Task: estimate the PBE0-D3(BJ)/SMD//B3LYP-D4 with no outer waters and a literature proton hydration energy result for the aqueous equilibrium C4H5NO2 ⇌ C4H4NO2⁻ + H⁺ (ligand, in any protonation state: succinimidate) (remark: the same calculation in ωB97M-V/SMD missed its lab check; the method's mean absolute error on like measurements is 3.8 log units).
Answer: acidity constant pK_a at 25 °C 13.7

Task: estimate the r2SCAN + T-matrix and Boltzmann transport result for Sb on As's site in zinc-blende GaAs [F-43m] (neutral, 1e20 defects/cm³) (remark: this method missed its lab check).
Answer: phonon thermal conductivity at 300 K with the defect's mass mismatch but unchanged force constants 37.4 W m⁻¹ K⁻¹ and lattice thermal conductivity at 300 K with defect scattering from force-constant changes only 40.1 W m⁻¹ K⁻¹

Q: What does ωB97M-V//ωB97X-D3(BJ) give for SiH⁺ formation via neutral loss of NSi2H6 from SiH(NSi2H6)⁺ in the gas phase (remark: not checked against measurements)?
A: The ΔE_diss(0 K) is 4.24 eV.

Q: What does DD-PBE0 on HSE06 geometries give for the (V_Si + F_i) complex in 4H-carborundum (4H polytype, charge -2, spin 1/2, on the quasi-cubic site of Si, about Cs symmetry, nucleus: C with 3 Si at 1.77 Å, 3.55 Å from the atom with the most spin, mean of 2 alike)?
A: The A_iso(¹³C) is 9.48 MHz, the dipolar ¹³C hyperfine coupling constant T (A∥ = a_iso + 2T) is 6.43 MHz and the ∫(ρ↑ − ρ↓) dV over the atom's Voronoi cell is 0.065 electrons.

Task: estimate the HSE06 on r2SCAN geometries result for a Ga atom (bonded to 4 O; 3.37 Å from the defect) at an O vacancy holding two H (charge +2; as one H on metal and a hydroxyl; the missing O was bonded to 2 In, 1 Ga and 1 Zn; nearest metals Ga at 1.9 Å, In at 2.2 Å, In at 2.6 Å, Zn at 2.6 Å and Zn at 3.5 Å) in amorphous InGaZnO4 with a low mass density of 4.75 g cm⁻³ (remark: such values missed their lab check; a learned potential made the glass).
Answer: nuclear quadrupole coupling constant C_Q of ⁷¹Ga 14.7 MHz

Task: estimate the r2SCAN molecular dynamics result for one impact of a neutral 35 eV Ar atom on Si(100)-(2×1):F with one F per dimer Si atom (incident along the normal, aimed at a point 0.1 Å from the highest Si atom, on a line that passes 0.59 Å from F 1.5 Å above the top and 0.10 Å from Si at the top, slab at 0 K, depths below the host's highest atom, negative above it) (remark: one trajectory, not a mean).
Answer: projectile dNN (t = 1 fs) 3.23 Å, projectile dNN (t = 6 fs) 2.59 Å, projectile dNN (t = 11 fs) 1.98 Å, projectile dNN (t = 16.4 fs) 1.52 Å, projectile dNN (t = 19 fs) 1.49 Å and projectile dNN (t = 23.9 fs) 1.85 Å

Q: What does r2SCAN+rVV10 give for N2O adsorbed on germanium (100)-(2×1) terminated with one H per dimer atom (molecular adsorption, coverage 0.78 nm⁻²) (remark: not checked against measurements)?
A: The binding energy to the surface (negative if bound) is -0.19 eV.

Task: estimate the r²SCAN result for the point defect Br_i in beta-trisilicon tetranitride [P63/m] (in the most stable geometry along its diffusion pathway) (remark: not checked against measurements).
Answer: relaxation volume in charge state +1 with the Fermi level at the valence band maximum 7.3 Å3 and charge-state +1 relaxation volume, Fermi level pinned to the conduction band edge 9.6 Å3

Task: estimate the ωB97M-V//ωB97X-D3(BJ) result for gaseous ScCp2⁺ (cation of: bis(cyclopentadienyl)scandium).
Answer: multiplicity of the electronic ground state 1

Q: What does rev-vdW-DF2 give for trisilylamine adsorbed on bare C54-TiSi2(001) (coverage 0.64 per nm², reacted: split into Si3NH8 (on Si and Ti) and H (on Si and Ti), 1 Si-H bond opened) (remark: not checked against measurements; the thin slab distorts; the surface is metastable, as it has a lower form; other products may be lower)?
A: The E_ads for reactive adsorption from the gas phase (negative if exothermic) is -2.08 eV.

Task: estimate the r²SCAN result for an O atom (bonded to 1 In, 1 Ga and 2 Zn; 3.75 Å from the defect) at interstitial H (charge -1; as a hydroxyl; nearest metals Ga at 2.4 Å, Ga at 2.6 Å, Zn at 2.6 Å, In at 2.7 Å and In at 2.8 Å) in amorphous multicomponent oxide with In, Ga and Zn cations in a mole ratio of 5:1:3 (remark: not checked against measurements; a learned potential made the glass; it may ionize in a larger cell; metals trap two of the electrons, and in HSE06 such forms are almost never as stable as charge +1; includes a lasting rearrangement of the glass; without the cell's charged background, about 0.2 eV higher per unit of positive charge; with the core hole its sign may differ).
Answer: O 1s binding energy shift in the initial-state approximation, relative to the O mean in the pristine film -0.26 eV and defect-induced initial-state shift in the O 1s binding energy of the same atom -0.04 eV

Q: What does rev-vdW-DF2 give for H in place of one Al atom in the top plane of the Al/Ir-terminated IrAl(110) surface (H sits at the side of the vacancy, whose formation is included) (remark: this method missed its lab check on pure metals)?
A: The substitution energy (H taken from gaseous ½ H2, Al returned to solid Al) is 2.76 eV and the segregation energy relative to the equivalent site 4.4 Å below the surface (negative if this site is favored) is -0.04 eV.

Q: What does r2SCAN-D4/SMD//B3LYP-D4 with no outer waters give for the aqueous ligand substitution [Si(OH)4] + C7H6O3 → [Si(C7H5O3)(OH)3] + H2O (ligand, in any protonation state: salicylate) (remark: not checked against measurements, and ωB97M-V/SMD's mean absolute error on binding constants is 8.1 log units)?
A: The log K value for the reaction at 25 °C is -3.2.

Task: estimate the HSE06-D3(BJ)//r2SCAN+rVV10 result for the reaction O-MoCl4* + H2O → O-MoCl3(OH)* + HCl (co-reactant's ligand exchange; following O-H* + MoCl5 → O-MoCl4* + HCl; the grafted Mo is bonded to one O of the surface) on α-Al2O3(0001), hydroxylated, 15.3 bridging OH groups/nm² (surface supercell of 1.37 nm²) (remark: r2SCAN+rVV10 missed its lab check on barriers).
Answer: activation barrier relative to the adsorbed state 0.89 eV, apparent activation energy (TS relative to the separated reactants) 0.19 eV, reverse activation energy from the adsorbed products 0.42 eV and ΔE‡_overall, largest rise from any state to a subsequent one, desorption step included 1.05 eV

Task: estimate the LDA result for brookite TiO2 with 1 Al for Ti and 1 F for O in 16 formula units (most stable configuration found, fully relaxed cell) (remark: the same calculation in r2SCAN+rVV10 missed its lab check; these methods wrongly put other TiO2 phases below rutile; the brookite cell's phonons weren't tested).
Answer: E − E_rutile -24.9 meV per formula unit

Task: estimate the RPBE result for elemental iron [Im-3m] (fully relaxed (110)[1-11] shear deformation) (remark: functionals differ widely for this metal).
Answer: true shear stress at a shear strain of 1.4% 0.92 GPa, true shear stress at a shear strain of 3.5% 2.20 GPa, true shear stress at a shear strain of 7% 3.93 GPa, true shear stress at a shear strain of 10.5% 5.33 GPa, true shear stress at a shear strain of 14% 6.11 GPa and true shear stress at a shear strain of 17.5% 6.19 GPa